When Zn2GeSiAs4 (space group I-4) is calculated with DFT-PBEsol, the directional harmonic mean hole mass ⟨1/m<sub>h</sub>*⟩⁻¹ is 0.110 m0, the VRH shear modulus G is 41.91 GPa, the polycrystalline Young's modulus (Hill) is 105.2 GPa, the elastic constant C<sub>11</sub> is 110.5 GPa, the elastic constant C<sub>12</sub> is 51.73 GPa and the elastic constant C<sub>13</sub> is 52.91 GPa.
When the (101) surface of Fe1 Ni1 (space group I4<sub>1</sub>/amd, #141) (12.5 Å film) is calculated with HSE12s (remark: doubtful), the WF is 3.9 eV.
We ran TPSS on the (001) surface of Pt1 S2 (space group Fd-3m, #227) (7.5 Å film) and found that its WF is 5.4 eV.
We ran DFT (LDA) on the (110) surface of HfZrAg (space group P4/mmm) (9.0 Å film) and found that its WF is 3.4 eV.
We ran DFT-HSE06 on the (100) surface of Fe1 La1 Si3 (space group I4mm, #107) (6.2 Å film) and found that its average DOS within approximately ±0.2 eV of the Fermi level is 0.409 states/eV per atom.
We ran DFT-PBEsol on the (100) surface of ordered Mg<sub>0.4</sub>Cd<sub>0.4</sub>Zn<sub>0.2</sub>S (space group Imm2, #44) (6.0 Å film) and found that its surface formation energy is 0.6 J/m^2.
When the (100) surface of TiSiNbGe3 (space group C2) (4.3 Å film) is calculated with DFT-PBEsol, the WF is 4.5 eV.
We ran DFT-HSE06 on neutral carbon on the nitrogen site in a sheet of CuC<sub>4</sub>N<sub>2</sub>H<sub>4</sub>Cl<sub>2</sub> (26-atom cell, from the pure elements) and found that its energy of formation is 1.3 eV.
We ran DFT-PBEsol on the neutral silicon vacancy in C2 Si1 Ta1 (space group P-4m2, #115) (32-atom cell) and found that its average DOS within approximately ±0.4 eV of the Fermi level is 0.327 states/eV per atom.
We ran HISS on Ir2 Pt19 Rh15 (space group Cm, #8) (close pair) and found that its average DOS within approximately ±0.4 eV of the Fermi level is 0.990 states/eV per atom.
When arsenic at the nitrogen position (site 5 of 5) in Al1 Ga7 N5 P3 (space group P3m1, #156) (1 in 15) is calculated with DFT-PBEsol, the ΔE<sub>sub</sub> is 1.5 eV.
We ran PET-OMat-S (machine-learned potential) on Ca1 Cu2 Ni3 (space group Cmmm, #65) and found that its volume per atom is 14 Å³ per atom.
When gallium at the magnesium position in Hg2 Mg1 Te3 (space group Imm2, #44) (1 in 5) is calculated with PET-OMAD-S (machine-learned potential), the ΔE<sub>sub</sub> is 1.1 eV.
We ran DFT (LDA) on Al4Zr2C5 (space group C2/m) and found that its average DOS within approximately ±0.4 eV of the Fermi level is 0.172 states/eV per atom.
We ran MACE-MPA-0 (machine-learned potential) on O8 Pd3 Zn2 (space group C2/m, #12) and found that its volume per atom is 12 Å³ per atom.
We ran DFT (LDA) on Mo1 Rh1 Zr2 (space group Fm-3m, #225) (remark: doubtful) and found that its average DOS within approximately ±0.4 eV of the Fermi level is 0.873 states/eV per atom.
We ran WC on rhodium at the zinc position in chalcopyrite-type ZnSiP<sub>2</sub> (1 in 8) (remark: doubtful) and found that its net spin magnetization integrated over the cell is 0.183 μ_B and its maximum spin magnetic moment on a single atom is 0.053 μ_B.
We ran r2SCAN+rVV10 on the (010) surface of Cs1 Li1 Pb1 Se2 (space group C2/m, #12) (9.0 Å film) and found that its ionization potential (IP) is 3.7 eV.
We ran HISS on Al2 Eu1 Ga2 (space group I4/mmm, #139) and found that its average DOS within approximately ±0.4 eV of the Fermi level is 0.250 states/eV per atom, its spin polarisation of the electronic states near the Fermi level is 15.75 % and its maximum spin magnetic moment on a single atom is 6.990 μ_B.
When the neutral nickel vacancy in Ga1 Ni2 V1 (space group P6<sub>3</sub>/mmc, #194) (32-atom cell) is calculated with DFT-r2SCAN (remark: doubtful), the mean radial shift ⟨Δr⟩ of the defect's first neighbours (negative if inward) is -0.128 Å and the greatest distance moved by any host atom is 1.128 Å.
We ran TM on neutral zinc on the aluminum site in Al1 La1 Zn1 (space group C2/m, #12) (24-atom cell, from the pure elements) (remark: doubtful: it includes the strain energy of another functional's geometry) and found that its energy of formation is 0.3 eV.
We ran DFT-r2SCAN on the (010) surface of Au1 Se5 Y6 (space group C2/m, #12) (6.1 Å film) and found that its WF is 2.8 eV.
When antimony at the selenium position (next to 1 Cd, 1 Mg and 2 Zn) in ordered Mg<sub>0.25</sub>Cd<sub>0.25</sub>Zn<sub>0.5</sub>Se (space group Cm, #8) (1 in 16) is calculated with DFT-r2SCAN, the net spin magnetization integrated over the cell is 1 μ_B and the maximum spin magnetic moment on a single atom is 0.281 μ_B.
When Tl2PtCl5Br (space group I4mm) is calculated with r2SCAN+rVV10, the CBM effective mass is 0.56 m0.